Simulation summary

With LDA, we obtain for tetraindium tritelluride in R-3m (in the Bi4Te3 lattice) a density of states within about 0.2 eV of the Fermi energy of 0.480 states/eV per atom.
With PBEsol, we obtain for PbCd4SeTe4 in I4/mmm a density of states within about 0.2 eV of the Fermi energy of 0.345 states/eV per atom, a G_Hill of 23.20 GPa, an isotropic Young's modulus in the Voigt–Reuss–Hill (VRH) scheme of 60.95 GPa, a C11 of 82.08 GPa, a C12 of 52.77 GPa and a C13 of 30.19 GPa.